First-principles data

According to MACE-MPA-0 (machine-learned potential), Ba3Ti2S6 (I4/mmm) (+1% biaxial strain in the (001) plane, other dimensions held) has a minimum optical phonon frequency ω_min at the Γ point (imaginary modes negative) of 41.33 cm^-1.